First-principles data

Crystal & Space group & Method & Result \\
\hline
Mn3Pt7 & No. 12 & DFT-r2SCAN & magnetization M 0.00 μB per atom \\
MgSnSr (101) surface & No. 62 & DFT-r2SCAN & E_surf 0.67 J/m^2 \\